{"compound": "gallium mononitride (GaN)", "system": "K_Ga center, charge +1, spin 3/2, about Cs symmetry, nucleus: Ga with 4 N at 1.93 to 1.95 Å, 1.95 Å from the atom with the most spin", "method": "PBEsol on HSE06 geometries", "remark": "a state with opposed spins is lower; the ground state is unsure", "nuclear quadrupole coupling constant (NQCC) of gallium-69 [MHz]": 16.1, "N↑ − N↓ in the atom's Voronoi cell [electrons]": -0.004}